Simulation summary

According to DFT-PBEsol, Si substituting for Al (next to 4 Sb) in In2AlAsSb2 [P3m1] (25% Si) (remark: doubtful) has a net spin magnetization integrated over the cell of 0.157 Bohr magnetons and a largest local magnetic moment (spin contribution) of 0.053 Bohr magnetons.
At the HISS level, the (101) tetragonal La$_{2}$Ni$_{2}$Ag surface [P4/mbm, No. 127] (11.8 Å thin film) shows a work function φ of 2.72 eV.
At the rVV10 level, neutral antisite sulfur on the tungsten sublattice (S$_\text{W}$) (site 2 of 2) in trigonal Ta$_{2}$W$_{2}$S$_{3}$Se$_{5}$ [P3m1, No. 156] (periodic cell with 36 atoms) shows a D(E) averaged from about 0.4 eV below to about 0.4 eV above E$_{F}$ of 0.436 states/eV per atom.
According to DFT (LDA), a selenium atom occupying a nitrogen lattice site (Se$_\text{N}$) in cubic indium nitride [F$\bar{4}$3m, No. 216] (substitution level 1/16) has a calculated gap between the highest occupied and lowest unoccupied levels of 0.000 eV.
At the DFT-r2SCAN level, a magnesium atom occupying an indium lattice site (Mg$_\text{In}$) (site 4 of 6) in trigonal In$_{6}$PAs$_{4}$Sb [P3m1, No. 156] (substitution level 1/18) (remark: doubtful: the moment doesn't fit the electron count, so bands are partly filled on this k-mesh) shows a calculated gap between the highest occupied and lowest unoccupied levels of 0.000 eV.
At the DFT-r2SCAN level, a tin atom occupying a titanium lattice site (Sn$_\text{Ti}$) (site 1 of 3) in rhombohedral Ti$_{3}$CrCN$_{3}$ [R3m, No. 160] (dopant: Sn, 16.7%) shows a D(E) averaged from about 0.4 eV below to about 0.4 eV above E$_{F}$ of 0.270 states/eV per atom, a spin polarisation in the vicinity of the Fermi level of -8.94 %, a net spin magnetization integrated over the cell of 4.958 Bohr magnetons and a largest local magnetic moment (spin contribution) of 2.720 Bohr magnetons.
According to DFT-PBEsol, a vanadium atom occupying a titanium lattice site in cubic Ti$_{6}$Ir$_{7}$Al$_{16}$ [Fm$\bar{3}$m, No. 225] (substitution level 1/6) has a ΔE$_{sub}$ of 0.69 eV.
According to SG4, the (0001) surface of Ti4Al3 [P63/m] (4.5 Å film) has a D(E) averaged from about 0.2 eV below to about 0.2 eV above E$_{F}$ of 1.652 states/eV per atom.
At the DFT-PBEsol level, the (110) orthorhombic barium zinc oxysulfide surface [Pca2$_{1}$, No. 29] (10.2 Å thin film) shows a calculated min. direct gap of 1.964 eV.
At the DFT-PBEsol level, Rh6Ni5Pt3 [Amm2] shows a mass per unit volume of 13.81 g/cm3, an avg. NN distance r$_{NN}$ of 2.596 Å, a cell parameter a of 3.742 Å, a unit cell dimension b of 3.718 Å, a unit cell dimension c of 25.85 Å and a mean Ni–neighbor distance (12 nearest neighbors) of 2.615 Å.
At the MACE-MPA-0 (machine-learned potential) level, orthorhombic Cu$_{3}$NiO$_{4}$ [Fmmm, No. 69] shows a bulk elastic modulus of 130 GPa.
At the DFT-r2SCAN level, Ag substituting for Pt (next to 8 Al, 1 Cu, 4 Ni and 1 Pt) in Pt2Ni3CuAl6 [Cm] (1 in 6) shows a ΔE$_{sub}$ of 2.37 eV.
At the PET-OMAD-S (machine-learned potential) level, a molybdenum atom occupying a niobium lattice site (Mo$_\text{Nb}$) (site 3 of 4) in monoclinic Nb$_{4}$IrPd$_{3}$Si$_{4}$ [Pm, No. 6] (substitution level 1/8) shows a ΔE$_{sub}$ of 0.94 eV.
According to DFT-PBEsol, Cs4PdPtTe4 [C2/m] has a hole conductivity effective mass (directional harmonic mean) of 1.022 m₀, a frequency of the highest optical mode at Γ in the computed cell of 199.2 cm^-1 and an energy of mixing ΔE$_{mix}$ (reference states: Cs$_{2}$PdTe$_{2}$ and Cs$_{2}$PtTe$_{2}$, both in space group Immm) of 1.693 meV atom⁻¹.
At the SevenNet-0 (machine-learned potential) level, Ti6Al2O [P-3m1] shows an average volume per atom of 15.1 Å^3/atom.
According to DFT-HSE06, the (001) surface of Ba2SnBi2 [Immm] (10.2 Å film) has a work function φ of 1.44 eV.